DFT results

At the r²SCAN+SOC level, tetragonal ordered BaZr0.5Ti0.5O3 in P4/mmm (at 8 GPa) shows a volume of 13.2 Å³ per atom.

At the PBEsol level, monoclinic ordered In0.5Ga0.5AlSe3 in Pm shows a volume of 25.8 Å³ per atom.

According to SevenNet-0 (machine-learned potential), tetragonal IrPtAl2 in P4/mmm has a volume of 14.2 Å³ per atom.

At the PET-OMat-S (machine-learned potential) level, rhombohedral ordered Al1.5Ga0.5O3 in R3 shows a volume of 9.1 Å³ per atom.

According to MACE-MPA-0 (machine-learned potential), orthorhombic KBiZr2O6 in Pmm2 (at 5 GPa) has a volume of 14.5 Å³ per atom.

At the PET-OMat-S (machine-learned potential) level, orthorhombic Ti3Sn in Cmcm (+2% uniaxial strain along [010]) shows a volume of 18.1 Å³ per atom.

According to PBEsol, orthorhombic Li2YTe2F in Cmmm has a volume of 26.1 Å³ per atom.

According to EAM (force field), monoclinic TiMo in C2/m (+2.25% uniaxial strain along [001]) has a volume of 16.6 Å³ per atom.